Computed values

Task: estimate the G₀W₀@r2SCAN + r2SCAN relaxation energies result for the silver interstitial (Ag_i) in 2H-aluminum nitride (remark: a lower state may be missing; less sure for a partly filled d or f shell; an unsure finite-size correction; the host's gap may be too narrow; not converged with the cell's size; not checked against measurements).
Answer: transition level above valence band (+2/+1) 0.39 eV

Task: estimate the r²SCAN result for an iridium atom occupying a hafnium lattice site (IrHf) in monoclinic hafnium oxide [P21/c, #14] (net spin 3 μB at charge +2 and 2 μB at charge +1, in a metastable form at charge +1) (remark: the spin is unsure; this method missed its lab check).
Answer: transition level above valence band (+2/+1) 0.44 eV and transition level below conduction band (+2/+1) 4.15 eV

Q: What does DD-r2SCAN give for B on C's site next to B on Si's site in 3C-SiC [F-43m] (in its lowest form at each charge) (remark: not checked against measurements)?
A: The transition level above valence band (0/-1) is 1.59 eV, the pressure coefficient of the transition level's height above the valence band (0/-1) is -6 meV/GPa and the pressure coefficient of the transition level's depth below the conduction band (0/-1) is 5 meV/GPa.

Q: What does HSE give for Sb on Ta's site in ferroelectric LiTaO3 [R3c] (remark: the carriers may be the host's own; a charge may not be stable; the host's gap is unsure)?
A: The transition level above valence band (+2/0) is 0.61 eV and the transition level below conduction band (+2/0) is 4.87 eV.

Task: estimate the DD-RSH-CAM + a hydrogenic model with r2SCAN's band mass result for a boron atom occupying a cadmium lattice site (BCd) in cadmoselite (cadmium selenide) (remark: spin-orbit coupling matters here, and is left out; this method missed its lab check).
Answer: transition level above valence band (+1/0) 2.09 eV and transition level below conduction band (+1/0) 0.02 eV

Q: What does DD-PBE0 on r2SCAN geometries give for an excess Na atom in non-crystalline Si4O5N2 (mean over cells' lowest sites) (remark: not checked against measurements; a learned potential made the glass; charge or spin leaves the guest in some cells)?
A: The transition level above valence band (+1/0) is 4.65 eV.

Task: estimate the DD-RSH-CAM result for the cobalt interstitial (Co_i) in rutile titanium dioxide [P42/mnm, #136] (remark: a lower state may be missing; less sure for a partly filled d or f shell; this method missed its lab check).
Answer: transition level above valence band (+3/+2) 1.98 eV, transition level below conduction band (+3/+2) 2.11 eV, transition level above valence band (+2/+1) 3.71 eV and transition level below conduction band (+2/+1) 0.38 eV

Task: estimate the r²SCAN result for an excess Cu atom in non-crystalline Si4O5N2 (mean over cells' lowest sites) (remark: not checked against measurements; a learned potential made the glass; inside a band).
Answer: transition level above valence band (+2/+1) -0.30 eV